First-principles data

We ran LDA on a 5-layer stack of WS2 in AbA BcB CbC BaB AbA stacking (stacking order: bottom → top, anions: uppercase) (remark: not checked against measurements; the LDA lacks long-range dispersion) and found that its layer-layer binding energy per vdW interface is 12.39 meV/Å².
We ran r²SCAN+rVV10 on a MoSe2 multilayer with 3 layers ordered AbA, CaC, AbA from bottom to top (stacking order: bottom → top, anions: uppercase) (remark: not checked against measurements) and found that its layer-layer binding energy per vdW interface is 21.54 meV/Å².
We ran LDA on a 4-layer stack of InSe in AbbA BaaB AccA CaaC stacking (stacking order: bottom → top, anions: uppercase) (remark: not checked against measurements; the LDA lacks long-range dispersion) and found that its layer-layer binding energy per vdW interface is 9.94 meV/Å².
When a 3-layer stack of α-In2Se3 (fourfold side down) in AbBcA BaAcB AbBcA stacking (stacking order: bottom → top, anions: uppercase) is calculated with optB86b-vdW (remark: not checked against measurements; rough, as the gap is nearly or fully closed), the layer-layer binding energy per vdW interface is 20.47 meV/Å², the change in electrostatic potential from the bottom vacuum to the top vacuum is -2350.7 mV and the out-of-plane dipole moment per unit area P_2D (positive upward) is -20.814 pC/m.
We ran LDA on a 5-layer stack of WSe2 in AbA BcB CaC AbA CaC stacking (stacking order: bottom → top, anions: uppercase) (remark: not checked against measurements; the LDA lacks long-range dispersion) and found that its layer-layer binding energy per vdW interface is 12.45 meV/Å².
When a parallel bilayer of HfS2 on H-MoTe2 sliding from AbA BcA to AbA CaB stacking (site letters run upward, cations lowercase and anions uppercase, layers constrained to equal in-plane lattice constants) is calculated with optB86b-vdW (remark: not checked against measurements; rough, as the gap is nearly or fully closed; sensitive to the choice of valence shells), the interlayer binding energy (in AbA BcA stacking) is 24.34 meV/Å², the sliding barrier (out of AbA BcA stacking) is 33.53 meV per unit cell, the sliding barrier per area (out of AbA BcA stacking) is 3.050 meV/Å², the energy barrier along the sliding pathway from the AbA CaB-stacked structure is 2.36 meV per unit cell and the peak interlayer shear stress (out of AbA BcA stacking) is 553 MPa.
When 1L-MoS2 on polar 1L-CuInP2Se6 (2x2 on 1x1, misfit strain in the polar layer, its P away from MoS2, Cu-free side at the interface) is calculated with rev-vdW-DF2 (remark: not checked against measurements), the interlayer BE is 17.70 meV/Å², the interlayer distance between facing atomic planes is 3.330 Å and the ΔV (vacuum above minus vacuum below) is -0.437 V.
When a bilayer of α-In2Se3-type Ga2S3 (fourfold side down) on α-In2Se3-type Ga2S3 (fourfold side up) sliding from AcBbA BcCaB to AcBbA CaAbC stacking (sites lettered from the bottom, anions in capitals) is calculated with LDA (remark: not checked against measurements; the LDA lacks long-range dispersion), the interlayer BE is 8.49 meV/Å².